DFT results

Hf4SeS3Te4, neutral V_Te (site 2 of 2) in a sheet, supercell size: 36 atoms, reference: pure elements by r²SCAN (remark: doubtful: it includes the strain energy of another functional's geometry) -> formation enthalpy 2.43 eV
SnGe3 (P63mc), neutral Ge vacancy (next to 4 Ge), 32-atom cell, Sn-rich by revTPSS (remark: doubtful: it includes the strain energy of another functional's geometry) -> formation enthalpy 1.06 eV
HfZr2N3 (P-3m1), neutral V_Hf, supercell size: 24 atoms, reference: pure elements by LAK (remark: doubtful: it includes the strain energy of another functional's geometry) -> formation enthalpy 1.60 eV
manganese monosulfide (R-3m), neutral V_Mn, 28-atom host supercell, S-rich regime by r²SCAN+rVV10 (remark: doubtful: it includes the strain energy of another functional's geometry) -> formation enthalpy 0.30 eV
Ga2AlAsSb2 (Cm), neutral As_Sb (site 1 of 4), supercell size: 36 atoms, reference: pure elements by SevenNet-l3i5 (machine-learned potential) -> formation enthalpy -0.39 eV
LaAl2Ge2 (P-3m1), neutral Ge_Al, -1.5% biaxial (0001) strain, 45-atom supercell, elemental reference states by PET-OMat-S (machine-learned potential) -> formation enthalpy 0.71 eV
SnSiC2 (P6_3mc), neutral Si_i, supercell size: 32 atoms, reference: pure elements by GGA-PBE -> formation enthalpy 6.22 eV
Hf4C3N (R-3m), neutral V_N, supercell size: 32 atoms, reference: pure elements by GGA-PBE -> formation enthalpy 3.36 eV
GeSi3O8 (Immm), neutral V_Si (site 1 of 2), supercell size: 48 atoms, reference: pure elements by MACE-MPA-0+D3(BJ) (machine-learned potential) -> formation enthalpy 14.07 eV
TiGa3 (Pm-3m), neutral Ti_Ga, 32-atom host supercell, Ga-rich regime by GGA-PBEsol (remark: doubtful) -> formation enthalpy 0.65 eV
Ge3Si3N8 (P-6), neutral Si-on-Ge antisite, 28-atom cell, from the pure elements by LAK (remark: doubtful: it includes the strain energy of another functional's geometry) -> formation enthalpy -2.54 eV
ZrTiSi2 (Pmn2_1), neutral V_Ti, supercell size: 32 atoms, reference: pure elements by GGA-PBE -> formation enthalpy 3.15 eV
Ga3AlP2As2 (P3m1), neutral Ga vacancy (site 3 of 3), 32-atom cell, from the pure elements by GGA-PBEsol -> formation enthalpy 3.74 eV
InGa2Al3N6 (Cm), neutral V_Al (site 3 of 3), supercell size: 36 atoms, reference: pure elements by rSCAN (remark: doubtful: it includes the strain energy of another functional's geometry) -> formation enthalpy 9.48 eV
GaSc3O6 (R-3), neutral Sc-on-Ga antisite, 40-atom cell, from the pure elements by DFT-LDA (remark: doubtful: it includes the strain energy of another functional's geometry) -> formation enthalpy -4.75 eV
ZrPtS2Se2 (P3m1), neutral Se-on-Pt antisite, 24-atom cell, from the pure elements by rev-vdW-DF2 -> formation enthalpy 1.73 eV
Rb2PtI6 (Fm-3m), neutral O interstitial, 36-atom cell, from the pure elements by r²SCAN (remark: doubtful: it includes the strain energy of another functional's geometry) -> formation enthalpy 1.99 eV
Hf4AlN3 (P6_3/mmc), neutral V_Al, supercell size: 48 atoms, reference: pure elements by GGA-PBE -> formation enthalpy 3.30 eV
Ti7NbN8 (C2/m), neutral N vacancy (site 3 of 4), 32-atom cell, from the pure elements by r²SCAN (remark: doubtful: it includes the strain energy of another functional's geometry) -> formation enthalpy 2.74 eV
Nb2MoSi6 (C222), neutral V_Mo, supercell size: 36 atoms, reference: pure elements by GGA-PBEsol -> formation enthalpy 3.64 eV
Ti2SiGe (P-6m2), neutral V_Si, supercell size: 36 atoms, reference: pure elements by TPSS (remark: doubtful: it includes the strain energy of another functional's geometry) -> formation enthalpy 2.54 eV
antifluorite magnesium germanide (Fm-3m), neutral B_i, 24-atom host supercell, Mg-rich regime by GGA-PBEsol (remark: doubtful) -> formation enthalpy 3.04 eV
Ti2WMoAl12 (I4/mmm), neutral Mo_Ti, supercell size: 32 atoms, reference: pure elements by GGA-PBE (remark: doubtful: it includes the strain energy of another functional's geometry) -> formation enthalpy 0.39 eV
In3Al3As2Sb4 (P3m1), neutral Al_In (site 1 of 3), supercell size: 48 atoms, reference: pure elements by DFT-LDA (remark: doubtful: it includes the strain energy of another functional's geometry) -> formation enthalpy -0.11 eV
Si7Ge (P-43m), neutral Ge vacancy, 32-atom cell, Ge-rich by rSCAN (remark: doubtful: it includes the strain energy of another functional's geometry) -> formation enthalpy 4.16 eV
PtBiTe (P213), neutral Te-on-Pt antisite, 24-atom cell, from the pure elements by GGA-PBEsol -> formation enthalpy 2.16 eV
Bi2TiWO8 (C2), neutral V_O (site 3 of 4), supercell size: 24 atoms, reference: pure elements by DFT-LDA (remark: doubtful: it includes the strain energy of another functional's geometry) -> formation enthalpy 4.78 eV
defect chalcopyrite zinc gallium telluride (I-4), neutral V_Ga (site 2 of 2), supercell size: 35 atoms, reference: pure elements by PET-OMat-S (machine-learned potential) -> formation enthalpy 2.05 eV
W2MoS4Se2 (Cm), neutral Se_S (site 1 of 4), supercell size: 27 atoms, reference: pure elements by PBE+D3(BJ) -> formation enthalpy 0.60 eV
AlB2-type yttrium diboride (P6/mmm), neutral O_i, 24-atom host supercell, Y-rich regime by MACE-MPA-0 (machine-learned potential) -> formation enthalpy -1.91 eV
Zn6SSe4Te (P3m1), neutral F_i, supercell size: 36 atoms, reference: pure elements by SevenNet-l3i5+D3(BJ) (machine-learned potential) -> formation enthalpy -2.22 eV
B2 CoFe, neutral V_Fe, 32-atom host supercell, Fe-rich regime by GGA-PBE -> formation enthalpy 1.74 eV